## PtS2 (P-3m1), uniaxial strain ∥ [1-100]: +3%
optB88-vdW results
lowest optical phonon at the zone centre (negative if imaginary): 278.8 cm⁻¹

## hcp Ag (P63/mmc)
PBE results
lowest optical phonon at the zone centre (negative if imaginary): 65.84 cm⁻¹

## ScGe2SbSe5 (P3m1)
LDA results
lowest optical phonon at the zone centre (negative if imaginary): 35.20 cm⁻¹

## CuInS2 (P63/mmc)
PBEsol results
lowest optical phonon at the zone centre (negative if imaginary): 11.77 cm⁻¹